Task: estimate the hybrid DFT (HSE06) result for an O vacancy near the interface of HfO2 on In-terminated InP(001) (1.2 Å into the amorphous HfO2 from interface 1, the upper cation-terminated (001) face of InP against HfO2, at a site bonded to 2 Hf + 1 In) (remark: one site in one model; this method missed its lab check).
Answer: isotropic In-115 hyperfine coupling of the atom with the most spin (charge state +1) 3914.0 MHz